Simulation summary

1. Rh$_2$InP (Pmmn, no. 59): r2SCAN states at the Fermi level per eV per atom of its element (Rh 4d) 0.29, states at the Fermi level per eV per atom of its element (In 5s) 0.045, states at the Fermi level per eV per atom of its element (In 5p) 0.20, states at the Fermi level per eV per atom of its element (P 3p) 0.19
2. CaYIrGa (Amm2, no. 38): r2SCAN states at the Fermi level per eV per atom of its element (Ca 3d) 0.42, states at the Fermi level per eV per atom of its element (Y 4d) 0.73, states at the Fermi level per eV per atom of its element (Ir 5d) 0.33, states at the Fermi level per eV per atom of its element (Ga 4s) 0.028, states at the Fermi level per eV per atom of its element (Ga 4p) 0.64
3. CaMnFeGe$_2$ (I$\bar{4}$m2, no. 119): r2SCAN states at the Fermi level per eV per atom of its element (Ca 3d) 0.097, states at the Fermi level per eV per atom of its element (Mn 3d) 0.23, states at the Fermi level per eV per atom of its element (Fe 3d) 0.57, states at the Fermi level per eV per atom of its element (Ge 4s) 0.002, states at the Fermi level per eV per atom of its element (Ge 4p) 0.12
4. Sc$_8$Au$_2$C$_3$N$_3$ (P$\bar{3}$m1, no. 164): r2SCAN states at the Fermi level per eV per atom of its element (Sc 3d) 0.55, states at the Fermi level per eV per atom of its element (Au 5d) 0.061, states at the Fermi level per eV per atom of its element (C 2p) 0.52, states at the Fermi level per eV per atom of its element (N 2p) 0.048
5. Ni$_3$MnSe$_6$ (R3, no. 146): r2SCAN states at the Fermi level per eV per atom of its element (Ni 3d) 0.41, states at the Fermi level per eV per atom of its element (Mn 3d) 0.31, states at the Fermi level per eV per atom of its element (Se 4p) 0.34
6. NiAuSn (Pnma, no. 62): r2SCAN states at the Fermi level per eV per atom of its element (Ni 3d) 0.57, states at the Fermi level per eV per atom of its element (Au 5d) 0.098, states at the Fermi level per eV per atom of its element (Sn 5s) 0.075, states at the Fermi level per eV per atom of its element (Sn 5p) 0.38
7. NaLaCo4P4 (P4/mmm): r2SCAN states at the Fermi level per eV per atom of its element (La 5d) 0.64, states at the Fermi level per eV per atom of its element (La 4f) 0.11, states at the Fermi level per eV per atom of its element (Co 3d) 0.70, states at the Fermi level per eV per atom of its element (P 3p) 0.28
8. Ag$_2$Ga$_5$ (R$\bar{3}$m, no. 166): r2SCAN states at the Fermi level per eV per atom of its element (Ag 4d) 0.065, states at the Fermi level per eV per atom of its element (Ga 4s) 0.13, states at the Fermi level per eV per atom of its element (Ga 4p) 0.27